compound, case, method, remark, result
reaction Ru(PhEt)(chd)* → Ru(cyclo[C(CH2CH2)CHCHCHCHCH])(chd)* + H* on Ru(10-15) precovered with 5.9 NH per nm², "1.69 nm² cell, PhEt: ethylbenzene, chd: 1,3-cyclohexadiene", r2SCAN+rVV10//rev-vdW-DF2, "the same calculation in rev-vdW-DF2 missed its lab check on clean surfaces' barriers; the layer rearranges into a higher form than its reference, and a lower one may exist; the search may have missed a lower arrangement of the layer", "ETS relative to the gas-phase reactant -2.49 eV; ETS(covered) − ETS(clean), both relative to the gas phase 3.22 eV"
Si dangling bond with one O and two C back-bonds close to the interface between a SiO2 overlayer and 3C-SiC(001), 0.8 Å into the 3C-SiC from interface 2, HSE, one site in one model; this method missed its lab check, "A_iso(29Si) of the atom with the highest spin population, q = 0 -791.4 MHz"
perovskite (BaZrO3)_8 cell with 1 O missing and Al occupying 2 of the Zr positions, "lowest arrangement found, stress-free, space group Amm2, pseudocubic axes a ≤ b ≤ c", GGA-PBEsol, not checked against measurements; includes local shifts around the defects, average Zr polar off-centering along a 0.002 angstrom; site-averaged Zr polar displacement δb 0.002 angstrom; mean Zr polar displacement along the c axis 0.000 angstrom; polarization estimated from nominal ionic charges 0.2 μC/cm2
"initially bare Si(100), with buckled dimers (p(2×2)), after adding 13.5 F per nm²", "one impact of a neutral 15 eV Ar atom, incident along the normal, aimed at a point 0.1 Å from the highest Si atom, on a line that passes 1.30 Å from F 0.8 Å above the top and 1.50 Å from F 0.6 Å above the top, slab at 0 K", r2SCAN molecular dynamics, "not checked against measurements; one trajectory, not a mean", exit angle of the scattered Ar from the surface normal 21 °; angle between the incident and final velocities of the scattered Ar 159 °
amorphous phase of In-Ga-Zn-O with 10:1:1 cation stoichiometry, "O atom (neighbours Zn at 1.88 Å (which has 3 O), In at 2.18 Å (5 O), In at 2.29 Å (6 O), In at 2.36 Å (6 O); 2.85 Å from the defect) at an O vacancy (charge +2; the missing O was bonded to 2 In and 1 Zn; nearest metals In at 2.4 Å, Zn at 2.5 Å, In at 2.6 Å, In at 3.3 Å and In at 3.6 Å), 1 eV broadening, energy scale calibrated to ZnO's measured peak", r2SCAN with half a core hole, not checked against measurements; a learned potential made the glass; the structure isn't a minimum in HSE06; includes a lasting rearrangement of the glass, "cross section at the 1st of 2 maxima in the O K-edge NEXAFS spectrum 0.88 Mb; σ_peak (O K-edge, 2nd of 2 peaks) 1.05 Mb"
amorphous In-Ga-Zn oxide (In:Ga:Zn = 1:3:2), "O atom (bonded to 1 In, 1 Ga and 1 Zn; 2.93 Å from the defect) at an O vacancy holding one H (charge +1; as H on metal; the missing O was bonded to 2 In, 1 Ga and 1 Zn; nearest metals In at 2.0 Å, Zn at 2.1 Å, In at 2.4 Å, Ga at 3.0 Å and Ga at 3.3 Å)", r²SCAN, "not checked against measurements; a learned potential made the glass; without the cell's charged background, about 0.2 eV higher per unit of positive charge; with the core hole its sign may differ", initial-state ΔBE(O 1s) vs. the O mean in the defect-free film -0.09 eV; initial-state O 1s core-level shift (CLS) from the same atom's binding energy in the pristine structure 0.26 eV
"Br-substituted TiO2-terminated tetragonal SrTiO3(001), initially bare, with 5.0 O per nm² each swapped for 2 Br", "removal of one surface atom as SrBr2(g), 1.21 nm² cell", r2SCAN+rVV10, "not checked against measurements; a rebuilt layer, which a real surface needn't reach; an upper bound", "removal energy at the easiest site found, with any ligands taken from the surface 2.78 eV"
the reaction Cu(hfac)(cod)* → Cu(hfac)* + cod* on Al-terminated θ-CuAl2(001) precovered with 3.8 CH3 per nm², "1.83 nm² cell, cod: 1,5-cyclooctadiene, hfac: hexafluoroacetylacetonate", harmonic transition-state theory on rev-vdW-DF2, "this method missed its lab check on clean surfaces' barriers; the surface itself rearranges; a bond is so stretched that an adsorbate may be little more than its pieces; an adsorbed state may be short-lived; it may split as it lands; the saddle has no imaginary mode on a rigid slab; the search may have missed a lower arrangement of the layer; may be too fast, as any rise to the separated fragments isn't counted; further bonds break past the saddle", log10 of the forward rate coefficient in s⁻¹ at 200 °C 3.1; log10 of the forward rate coefficient in s⁻¹ at 300 °C 4.9; log10 of the forward rate coefficient in s⁻¹ at 400 °C 6.1
solution-phase equilibrium C2H8N2 + [Ru(C2H8N2)(H2O)4]²⁺ ⇌ [Ru(C2H8N2)2(H2O)2]²⁺ + 2 H2O (solvent: water), "ligand, in any protonation state: ethylenediamine", LC-ωPBE-D3(BJ)/SMD//B3LYP-D4 with no outer waters, the same calculation in ωB97M-V/SMD missed its lab check; the method's mean absolute error on like measurements is 10.4 log units, common logarithm of the equilibrium binding constant at 25 °C 21.8
C-decorated Σ3 (112)[1-10] coherent twin boundary of bcc W, "interstitial, 2.71 solute atoms per nm²", LAK + Landauer transport, the same calculation in r2SCAN missed its lab check on pure metals' clean boundaries; may not be converged, "solute-induced increase in specific grain boundary resistance 0.28 fΩ m²; area-specific resistance 1.38 fΩ m²; 1 − T̄ (T̄ = mean electron transmission probability) 50.3 %; area-normalised Landauer conductance, G/A 0.3636 ×10¹⁵ S/m²"
"SiO2(101) (α-cristobalite, 4.9 single silanols/nm²)", "band of the Si-O stretch of O bonded to Hf and Si (mixed with the Hf-O stretch of O bonded to Hf and Si; one mode per cell) at the reacting site after the step O-H* + HfCp2Cl2 → O-Hf(C5H5)2Cl* + HCl, 1.6 nm² cell", GGA-PBEsol, such values missed their lab check in r2SCAN+rVV10; the product may have lower forms, ω_harm 1025 1/cm
Ge(100)-(2×1) surface made up of H–Ge–Ge–SH dimers with all SH groups on one side of the row, "band of the antisymmetric C-H stretch of CH3 bonded to N (the lower in wavenumber of 2 such; 9 modes per cell) at the reacting site after the step S-H* + Hf(NMe2)4 → S-Hf(NMe2)3* + HNMe2, 1.3 nm² cell", rev-vdW-DF2, the product may have lower forms, intensity-weighted mean harmonic frequency 2915 1/cm